Computed values

monoclinic dysprosium(III) oxide in C2/m
functional: HSE06
remark: 4f levels left out
calculated least direct gap: 5.76 eV
experiment: Dy2O3 (Ia-3): band gap = 5.0 eV